Simulation summary

r2SCAN+rVV10 run on a shorted capacitor of tetragonal (P4mm) PbTiO3 (001) between Pt(001) electrodes, 25 cation planes thick, ending in TiO2, fcc Pt strained to fit the film, abrupt single-domain model, planes counted from the interface that the polarization points away from (remark: not checked against measurements) finished: out-of-plane polar cation-anion offset in cation plane 7 = 0.33 Å, out-of-plane polar cation-anion offset in cation plane 8 = 0.45 Å, out-of-plane polar cation-anion offset in cation plane 9 = 0.33 Å, out-of-plane polar cation-anion offset in cation plane 10 = 0.45 Å, out-of-plane polar cation-anion offset in cation plane 11 = 0.33 Å, out-of-plane polar cation-anion offset in cation plane 12 = 0.45 Å